Computed values

SCAN run on hexagonal Laves phase HfAl2 finished: density of states N(E) averaged over approximately EF ± 0.4 eV = 0.320 states/eV per atom